According to r2SCAN+D3(BJ), a neutral S-on-Ti antisite defect (next to 6 S) in Ti2Pt3S5Se5 (space group P3m1) (45-atom cell, from the pure elements) has a formation energy of 5.67 eV. At the PBEsol level, a neutral Ti vacancy in TiWCoPt (space group Pmmm) (32-atom cell, from the pure elements) shows a formation energy of 3.46 eV. According to r²SCAN, neutral H at an interstitial site in RbMnP (space group P4/nmm) (24-atom cell, from the pure elements) (remark: doubtful: it includes the strain energy of another functional's geometry) has a formation energy of -0.16 eV. According to r²SCAN, a neutral Sc-on-Al antisite (site 2 of 2) in Sc3GaAl2N6 (space group Pm) (24-atom cell, from the pure elements) has a formation energy of -1.55 eV. At the SCAN level, a neutral Mo vacancy in Zr2MoGe6 (space group C222) (36-atom cell, from the pure elements) (remark: doubtful: it includes the strain energy of another functional's geometry) shows a formation energy of 2.50 eV. At the rVV10 level, neutral H at an interstitial site in TiSn2PtS8 (space group P2/m) (24-atom cell, from the pure elements) shows a formation energy of -0.01 eV. According to N12, a neutral Zn-on-N antisite defect in Sc3ZnN (space group Imma) (30-atom cell, from the pure elements) (remark: doubtful: it includes the strain energy of another functional's geometry) has a formation energy of 7.22 eV. According to r2SCAN+SOC, a neutral Hf vacancy (17-fold site) in Hf5Ge3N (space group P63/mcm) (36-atom cell, from the pure elements) (remark: doubtful: it includes the strain energy of another functional's geometry) has a formation energy of 3.47 eV. According to PBEsol, a neutral Al vacancy (site 4 of 4) in Rh2Ni5Al7 (space group P2/m) (28-atom cell, from the pure elements) has a formation energy of 2.66 eV. According to BEEF-vdW, a neutral Al vacancy (site 1 of 2) in Ga3Al4N7 (space group C2/m) (42-atom cell, from the pure elements) (remark: doubtful: it includes the strain energy of another functional's geometry) has a formation energy of 6.68 eV. According to HSE06, a neutral Mg vacancy (site 5 of 5) in Mg14AgIn (space group P4/mmm) (32-atom cell, from the pure elements) (remark: doubtful: it includes the strain energy of another functional's geometry) has a formation energy of 0.79 eV. At the HSE06 level, neutral F at an interstitial site in BaSrFeO4 (space group Cmcm) (28-atom cell, from the pure elements) (remark: doubtful: it includes the strain energy of another functional's geometry) shows a formation energy of -3.06 eV. According to HSE06, a neutral Pd vacancy (site 4 of 5) in MgPd14In (space group P4/mmm) (32-atom cell, from the pure elements) (remark: doubtful: it includes the strain energy of another functional's geometry) has a formation energy of 1.08 eV. At the r2SCAN+D3(BJ)-ATM level, a neutral As vacancy (site 1 of 2) in Al6P3As2Sb (space group Cm) (36-atom cell, from the pure elements) shows a formation energy of 4.19 eV. According to vdW-DF-cx, a neutral Ir vacancy in SrLaIr (space group P3m1) (27-atom cell, from the pure elements) (remark: doubtful: it includes the strain energy of another functional's geometry) has a formation energy of 0.52 eV. At the PBEsol level, a neutral Al-on-Y antisite in Y2NiAl8 (space group P4/mmm) (33-atom cell, from the pure elements) shows a formation energy of 2.63 eV.